| Formula | Symmetry | Case | Method | Density of electronic states g(E) within roughly 0.4 eV on either side of the Fermi level [states/eV per atom] | Spin polarisation in the vicinity of the Fermi level [%] | Total spin moment ms of the cell [μB] | Highest spin magnetic moment among all atomic sites [μB] |
|---|---|---|---|---|---|---|---|
| Fe2PtPdSi2 | P4mm, No. 99 | Zn-on-Fe substitution, 1-in-8 replacement | AM05 | 0.662 | -65.36 | 11.36 | 2.255 |